According to revPBE, copper replacing zinc (site 3 of 3) in MgZn5O6 (R3) (on 1 of 10 sublattice sites) has a net spin magnetization integrated over the cell of 1 μ_B and a largest on-site spin moment of 0.566 μ_B.
At the LDA level, a sheet of β-GaS (P63/mmc) (3 layers) shows a directional harmonic mean hole mass ⟨1/m_h*⟩⁻¹ of 5.523 m_e.
At the PBE level, Au substituting for Co (4-fold site) in Ti4Co7Ge6 (Im-3m) (7.14% Au) shows a net spin magnetization integrated over the cell of 1.854 μ_B and a largest on-site spin moment of 0.405 μ_B.
At the revPBE+D3(BJ) level, Ga3P2N (Cmc2_1) shows a calculated band gap of 1.68 eV.
At the r2SCAN level, Ga4PN3 (Cm) shows a volume per atom of 13.8 Å3/atom.
According to PBEsol, awaruite (FeNi3) has a volumetric mass density of 9.069 g/cc, a mean nearest-neighbour (NN) spacing of 2.467 Å, an a-axis lattice constant of 3.489 Å, an average bond length from Fe to its 12 closest atoms of 2.467 Å and an average bond length from Ni to its 12 closest atoms of 2.467 Å. When it is measured, a = 3.55 Å (cP4).
According to PBE+D3, Sr4Sn2BiSbP4 (Fmm2) has a N(E) within ~0.4 eV of E_F of 0.310 states/eV per atom.
According to PBEsol, IrCoSi4 (11-20) (R-3m) (7.7 Å thin film) has a surface energy per unit area of 1.72 J m⁻².
At the PBE level, TiBrCl (100) (P4/nmm) (9.2 Å thin film) shows a mean nearest-neighbour (NN) spacing of 2.622 Å, a film thickness (nucleus to nucleus) of 7.761 Å and a minimum interatomic distance of 2.523 Å.
At the PBE level, ordered Hf0.25Ti0.75O2 (P3m1) shows an a-axis lattice constant of 6.035 Å, a unit cell dimension c of 9.876 Å, a volumetric mass density of 2.399 g/cc, a mean nearest-neighbour (NN) spacing of 1.824 Å and an average bond length from Ti to its 4 closest atoms of 1.820 Å.
At the PBE level, olivine-type Mn2SiS4 (Pnma) shows a largest on-site spin moment of 4.237 μ_B.
At the rVV10 level, a nanosheet of ordered GeSb2Se0.5Te3.5 (Cm) (1-layer) (remark: doubtful) shows an electron affinity of 5.13 eV.